Calculated properties

When the (110) facet of AsLa₂P (No. 123) (9.1 Å thick) is calculated with DFT (r2SCAN), the calculated minimum direct band gap is 0.158 eV.

We ran DFT-PBEsol on a neutral iridium-on-cobalt antisite defect (Ir_Co) in Ir-Co-Ga compound IrCoGa₂ (No. 225) (calculated in a cell of 32 atoms) (remark: doubtful) and found that its net spin magnetization integrated over the cell is 1.967 μB.

When the (110) facet of hafnium zirconium iridium nitride Hf₂ZrIrN (No. 63) (12.4 Å thick) is calculated with hybrid DFT (HSE06), the calculated E_gap is 0.00 eV.

We ran DFT-PBEsol on germanium replacing bismuth (Ge_Bi) (8-fold site) in Mg-La-Bi compound MgLa₃Bi₅ (No. 193) (1/20 substitution) and found that its density of states within about 0.4 eV of the Fermi energy is 0.579 states/eV per atom.

When tellurium replacing selenium (Te_Se) in Hf₂S₄Se₂Sn (No. 164) (1/8 substitution) is calculated with HSE06+D3(BJ), the calculated widest gap in the density of states around EF is 0.640 eV and the calculated energy separation between the highest filled and lowest empty states is 0.640 eV.

We ran PET-OMAD-S (machine-learned potential) on a neutral scandium-on-titanium antisite defect (Sc_Ti) in strontium scandium titanium oxide Sr₄ScTi₃O₁₂ (No. 229) (supercell size: 40 atoms, reference: pure elements) and found that its formation energy is 2.53 eV.

When the Ba-Rh-Zn compound BaRh₂Zn₂ (No. 139) is calculated with DFT (LDA) (remark: doubtful: it includes the strain energy of another functional's geometry), the heat of formation is -0.22 eV per atom.

We ran DFT (r2SCAN) on a neutral silicon-on-iridium antisite defect (Si_Ir) in iridium cobalt silicide IrCo₃Si₂ (No. 26) (calculated in a cell of 24 atoms) and found that its average outward breathing displacement of the defect's nearest neighbours is -0.030 angstrom and its maximum change in position of a host atom is 0.196 angstrom.